Simulation summary

We ran PET-MAD-S 1.6 (machine-learned potential) on hafnium vanadium carbide (HfV3C4) [No. 221] and found that its bulk modulus is 242 GPa.
When CaIrCoSi2 [I-4m2] is calculated with HSE06, the bulk modulus is 136 GPa.
When ordered Ba0.5Sr0.5WO4 [No. 119] is calculated with PBEsol, the bulk modulus is 62 GPa.
We ran PET-OMAD-S (machine-learned potential) on ordered Ge0.125Si0.875 [No. 146] and found that its bulk modulus is 81 GPa.
We ran PBEsol on HfTiNbSn intermetallic [No. 99] and found that its bulk modulus is 128 GPa.
We ran PET-OMat-S (machine-learned potential) on Al4NP2As [No. 115] and found that its bulk modulus is 91 GPa.
When ordered Cd0.2Hg0.2Zn0.6S [No. 160] is calculated with PBEsol, the bulk modulus is 69 GPa.
When Cd3Al3Sb3S2O [No. 8] is calculated with MACE-MPA-0 (machine-learned potential), the bulk modulus is 49 GPa.
We ran PBEsol on TiNb2Ir9 intermetallic [No. 164] and found that its bulk modulus is 343 GPa.
We ran PET-OMAD-S (machine-learned potential) on barium scandium vanadium oxide (Ba2ScVO6) [No. 225] and found that its bulk modulus is 157 GPa.
When BaCd2C3N6 [No. 12] is calculated with PET-MAD-S 1.6 (machine-learned potential), the bulk modulus is 75 GPa.
We ran PBEsol on ordered Ba0.5Sr0.5Cu2O2 [No. 119] and found that its bulk modulus is 79 GPa.
When ordered PbGe0.25Sn0.75 [No. 215] is calculated with PET-OMat-S (machine-learned potential), the bulk modulus is 31 GPa.
When cadmium iridium fluoride (CdIrF6) [No. 148] is calculated with SevenNet-l3i5 (machine-learned potential), the bulk modulus is 16 GPa.
We ran PET-OMat-S (machine-learned potential) on Fe2Co4NiPtB4 [No. 38] and found that its bulk modulus is 245 GPa.
When Ca2CdC3N6 [No. 12] is calculated with r²SCAN, the bulk modulus is 82 GPa.